DFT results

HfPt2Sr [No. 38] was studied in PET-OMAD-S (machine-learned potential), where its ΔE_f equals -0.70 eV atom⁻¹.
Within DFT-r2SCAN, AlCo4Mn3 [No. 229] is found to have a ΔE_f of -0.26 eV atom⁻¹.